Calculated properties

Calculations on the (010) surface of Hg3S2Se (space group Cc) (6.3 Å film) with HSE06 yield an ionization potential of 6.0 eV. Calculations on a neutral In-on-Ca antisite in CaIn2Bi (space group P4/mmm) (32-atom cell, from the pure elements) with r2SCAN+SOC (remark: doubtful: it includes the strain energy of another functional's geometry) yield a defect formation energy of 2.2 eV. With Stillinger-Weber (force field), we obtain for Cd$_{5}$HgTe$_{6}$ (space group P31m, no. 157) a shear modulus (Hill average) of 18.95 GPa, a Young's modulus (Hill average) of 49.51 GPa, a highest zone-centre vibration of the computed cell of 201.3 cm⁻¹, an energy of mixing from HgTe and CdTe in the P63mc structure of 0.009 meV/atom, a Poisson's ratio (Hill average) of 0.306 and a longitudinal speed of sound in a polycrystal of 3.300 km/s. With LDA, we obtain for the (1 1 0) face of VCo$_{2}$Ga$_{3}$ (space group P4/mmm, no. 123) (7.9 Å film) a work function of 4.8 eV. Calculations on Ga substituting for Hg in Cu2HgSnS2Te2 (space group Fmm2) (1 in 4) with PBEsol yield a density of states within about 0.4 eV of the Fermi level of 0.218 states/eV per atom. Calculations on ordered Ta$_{0.5}$Nb$_{0.5}$CoCu (space group Cm, no. 8) with vdW-DF3-opt1 yield a density of states within about 0.4 eV of the Fermi level of 1.230 states/eV per atom. Calculations on the (001) surface of Na2TiO3 (space group C2/c) (5.0 Å film) with PBEsol yield a calculated smallest direct gap of 3.469 eV. Calculations on the (1 1 0) face of KHgTlTe (space group F-43m, no. 216) (5.7 Å film) with TASK (remark: doubtful: the cells may differ in a second way, such as a distortion that only some of them made, so their differences needn't come from the stated change) yield a calculated smallest direct gap of 2.360 eV. With r²SCAN, we obtain for a neutral B interstitial in Ca3YAl8 (space group P3m1) (36-atom cell) a density of states within about 0.4 eV of the Fermi level of 0.439 states/eV per atom. Calculations on a (11-20) slab of Ta$_{3}$TiC$_{4}$ (about 8 Å thick ({110} on the underlying cubic axes), with W for the outermost Ta) with PBEsol yield a density of states within about 0.2 eV of the Fermi level of 0.470 states/eV per atom. With vdW-DF-C09, we obtain for sulfur-site bromine ($\mathrm{Br_{S}}$) (site 2 of 5) in ordered HfS$_{1.25}$Se$_{0.5}$Te$_{0.25}$ (space group Cm, no. 8) (1 in 20) a density of states within about 0.4 eV of the Fermi level of 0.232 states/eV per atom. With r²SCAN, we obtain for Ga substituting for Zn in SrZn2O3 (space group Immm) (1 in 18) a substitution energy of 0.4 eV. With PBEsol, we obtain for the (10-11) face of Nb$_{3}$N$_{2}$ (space group R-3c, no. 167) (6.5 Å film) a work function of 3.4 eV. Calculations on the (11-20) face of ordered In$_{0.6}$Ga$_{0.4}$As$_{0.8}$Sb$_{0.2}$ (space group R3m, no. 160) (6.4 Å film) with HSE06 yield an ionization potential of 5.3 eV. With r²SCAN, we obtain for I substituting for S (next to 2 Cu and 2 Pt) in Pt2CuS4 (space group P-1) (1 in 24) a lattice constant a of 6.260 Å, a lattice constant b of 6.446 Å, a lattice constant c of 6.968 Å, a mean distance from the doped site to its 4 nearest neighbours of 2.709 Å and a change in volume per atom of 2.082 %. Calculations on CdHg$_{4}$As$_{2}$I$_{4}$ (space group P2$_{1}$, no. 4) with DD-RSH-CAM yield a calculated widest gap near the Fermi level of 1.897 eV and a calculated gap between filled and empty levels of 1.897 eV. With LDA, we obtain for In substituting for Al in AgAlSe2O8 (space group C2/m) (1 in 4) (remark: doubtful: it includes the strain energy of another functional's geometry) a substitution energy of 4.4 eV. Calculations on a neutral vacancy on the zinc sublattice ($\mathrm{V_{Zn}}$) (site 2 of 3) in Ag$_{6}$Zn$_{6}$Sn (space group C2/m, no. 12) (26-atom cell) with HSE12 yield a density of states within about 0.4 eV of the Fermi level of 0.238 states/eV per atom. Calculations on the (11-20) face of CoPtCu$_{4}$ (space group P-3m1, no. 164) (7.8 Å film) with HSE06 yield a calculated band gap of 0.0 eV. With LDA, we obtain for a 2D sheet of ordered Hf$_{0.5}$Zr$_{0.25}$Ti$_{0.25}$Te$_{2}$ (space group C2/m, no. 12) (1 layer) a density of states within about 0.2 eV of the Fermi level of 0.329 states/eV per atom. With LDA, we obtain for cadmium-site bismuth ($\mathrm{Bi_{Cd}}$) in stannite Cu$_{2}$CdSiTe$_{4}$ (space group I-42m, no. 121) (1 in 4) (remark: doubtful) a net spin moment of the cell of 0.239 μB and a largest spin moment on one atom of 0.115 μB. Calculations on cobalt-site iridium ($\mathrm{Ir_{Co}}$) in Mn$_{3}$Co (space group Pm-3m, no. 221) (1 in 8) with HSE06 (remark: doubtful: it includes the strain energy of another functional's geometry) yield a substitution energy of -0.9 eV. With r2SCAN+rVV10, we obtain for Ag2Cu3NiSn2 (space group Pm) a density of states within about 0.4 eV of the Fermi level of 0.351 states/eV per atom. Calculations on HfNi$_{2}$Ru$_{4}$Zn (space group Amm2, no. 38) with r2SCAN+rVV10 yield a calculated band gap of 0.0 eV.